First-principles data

## EuZn2SiGe in Cmcm
mBEEF results
remark: doubtful: it includes the strain energy of another functional's geometry
formation energy per atom: -0.3 eV per atom

## In3CdIr2Sr4 in Cm
r2SCAN results
formation energy per atom: -0.4 eV per atom

## SrMg2Pt in Cmcm
r2SCAN results
formation energy per atom: -0.6 eV per atom

## Ga4InAsSb4 in R3m
PET-OMat-S (machine-learned potential) results
formation energy per atom: -0.1 eV per atom

## PdBaTe in I41md
PBEsol results
formation energy per atom: -1.2 eV per atom

## Sn3Rh2 in P63/mmc
PET-MAD-S 1.6 (machine-learned potential) results
formation energy per atom: -0.4 eV per atom

## tolovkite (IrSbS) in P213
MS2 results
remark: doubtful: it includes the strain energy of another functional's geometry
formation energy per atom: -0.5 eV per atom

## TiNbAlN in P-6m2
GAM results
remark: doubtful: it includes the strain energy of another functional's geometry
formation energy per atom: -0.6 eV per atom

## PdAg8 in I4/mmm
r2SCAN+rVV10 results
remark: doubtful: it includes the strain energy of another functional's geometry
formation energy per atom: 0.0 eV per atom

## AuPtSc in I4mm
r2SCAN+D3(BJ) results
formation energy per atom: -1.0 eV per atom

## Zr3S2Se4 in C2/m
HSE06+D3(BJ) results
remark: doubtful: it includes the strain energy of another functional's geometry
formation energy per atom: -1.6 eV per atom

## Al3V2 in P4132
r2SCAN+D3(BJ)-ATM results
formation energy per atom: -0.2 eV per atom

## FeMn5C2 in Pmn21
r2SCAN results
remark: doubtful: it includes the strain energy of another functional's geometry
formation energy per atom: 0.3 eV per atom

## CoNb2TiHf3Sb2 in Amm2
r2SCAN results
formation energy per atom: -0.4 eV per atom

## VNbSb4 in Cm
PBEsol results
formation energy per atom: -0.2 eV per atom

## Sc4CuAg3O8 in Imm2
r2SCAN results
formation energy per atom: -2.5 eV per atom

## La3CuGeS7 in P63
r2SCAN-L results
remark: doubtful: it includes the strain energy of another functional's geometry
formation energy per atom: -1.8 eV per atom

## CdZn4S4Se in I-4
SevenNet-0+D3(BJ) (machine-learned potential) results
formation energy per atom: -0.8 eV per atom

## BiSc3Se4TeS in Cm
LAK results
remark: doubtful: it includes the strain energy of another functional's geometry
formation energy per atom: -1.3 eV per atom

## MgPb3S4 in R-3m
r2SCAN results
formation energy per atom: -0.9 eV per atom

## NiFr2H3F in Fmm2
r2SCAN results
formation energy per atom: -0.8 eV per atom

## ZrNa2Ge2O7 in P-1
SevenNet-l3i5 (machine-learned potential) results
formation energy per atom: -2.2 eV per atom

## ZnRu2La6 in C2/m
r2SCAN results
formation energy per atom: -0.3 eV per atom

## Mn2Pd3Au6 in C2/m
PBEsol results
formation energy per atom: -0.1 eV per atom